Mg6ZnO7 (space group C2/m), -0.5% biaxial strain in the (100) plane / PBEsol / average electron effective mass 0.34 m_0
monoclinic NbInBa4O8 (space group C2/m), pressure: 3 GPa / PBE (remark: doubtful) / average electron effective mass 2.28 m_0
Bi3Sb3Se2STe6, nanosheet, in-plane uniaxial ε = +1.5%, ⊥ shortest lattice translation / PBE / average electron effective mass 0.10 m_0
trigonal Al5GaP3As3 (space group P3m1) / PBEsol / average electron effective mass 0.36 m_0
tetragonal Ti3Sr2BaO9 (space group P4/mmm), +3% uniaxial deformation along [110] / LAK / average electron effective mass 0.64 m_0
GeSi3O8 (space group P3m1) / PBE / average electron effective mass 0.58 m_0
KNaPdH4 (space group I-4m2) / LDA / average electron effective mass 0.62 m_0
tetragonal Cu2CN2 (space group I4/mmm) / vdW-DF-cx / average electron effective mass 0.61 m_0